the third intermediate in the aqueous cleavage of the Mo-O bond of MoO2(OH)-OMoO2OH (a cluster model of MoO3) by H2O2 (keeping its O-O bond), 3 further explicit waters, etchant at 1 mol/L, a path on which the metal first binds the new group; at this point: with the bond whole and a new group other than water on the metal by ωB97M-V/SMD//B3LYP-D4 → Mo-O Wiberg bond order (bond to the leaving group) 0.54, intrinsic atomic orbital charge on the central Mo 1.90 e, intrinsic atomic orbital charge on the leaving O -0.80 e